Calculated properties

TPSS gives a neutral vacant At site (VAt) in a sheet of CdAt2 (36-atom cell) (remark: doubtful) a work function of 3.66 eV. rVV10 predicts that a 2D form of Bi2Sb2Se3Te3 (P2/m) (1 layer) has an electron affinity of 5.08 eV. DFT-HSE06 predicts that the (110) surface of PtMo4Ta5 (P4/mmm) (4.6 Å film) has a density of states within about 0.2 eV of the Fermi level of 0.674 states/eV per atom. DFT-HSE06 predicts that the (100) surface of Mg4Sr (I4/m) (10.8 Å film) (remark: doubtful: the cells may differ in a second way, such as a distortion that only some of them made, so their differences needn't come from the stated change) has a density of states within about 0.2 eV of the Fermi level of 0.523 states/eV per atom. evGW0@r²SCAN predicts that Hg2PdK2Cl8 (C2/m) has a calculated band gap of 4.81 eV. PET-OMAD-S (machine-learned potential) predicts that TaRuAu (I4mm) has a formation energy of -0.18 eV/atom. DFT-HSE06 predicts that P replacing B (PB) in Rh5TiSc2B2 (P4/mbm) (1 in 8) has a density of states within about 0.4 eV of the Fermi level of 0.202 states/eV per atom. TM predicts that a neutral vacant Pt site (VPt) (next to 5 Pt and 5 Ti) in Pt5Ti3 (P4/mmm) (32-atom cell, Pt-rich) (remark: doubtful: it includes the strain energy of another functional's geometry) has a formation energy of 2.30 eV.